Simulation summary

low-density non-crystalline InGaZnO₄ (mass density 5.53 g/cm³), In atom (neighbours O at 2.04, 2.04, 2.07, 2.25 and 2.33 Å; nearest metal In at 3.08 Å; 3.67 Å from the defect) at an O vacancy (charge +1; the missing O was bonded to 2 In and 1 Ga; nearest metals Ga at 1.3 Å, In at 1.9 Å, In at 2.7 Å, Ga at 3.3 Å and Zn at 3.6 Å) by r²SCAN (remark: not checked against measurements; a learned potential made the glass; this method's Ga and In couplings were 30 to 70% too small in two measured radicals; the isotropic part lacks core polarization; this form is never the stable one in HSE06) → A_iso(¹¹⁵In) 148 MHz, principal ¹¹⁵In hyperfine coupling constant of least magnitude 144 MHz, ¹¹⁵In A-tensor principal value (middle by absolute value) 145 MHz, largest-magnitude principal value of the ¹¹⁵In hyperfine tensor 154 MHz